First-principles data

compound, case, method, Al–F distance (bond formed in the reaction) [Å], aluminum-fluorine bond order from Mayer analysis for the bond that the reaction forms
Ru(C2H5)F4···Al(C2H5)2F product complex formed by gas-phase ligand exchange between RuF5 and Al(C2H5)3, total spin 3/2, ωB97X-V, 1.67, 1.05